First-principles data

AlInSb2 (P3m1)
functional: HSE
calculated band gap: 1.18 eV